[vdW-DF-cx] GeSi3O8 (#47), (001) biaxial strain, ε = +1.6%: electron effective mass = 0.38 m_e
[PBEsol] Ti4SiC (#74): density of states within about 0.4 eV of the Fermi level = 0.836 states/eV per atom
[PBEsol] ZrHfGe2S8 (#71), cell parameters taken from ZrTiGe2S8: density of states within about 0.4 eV of the Fermi level = 0.208 states/eV per atom
[SevenNet-0 (machine-learned potential)] Hg2SeTe (#156): formation energy = -0.19 eV/atom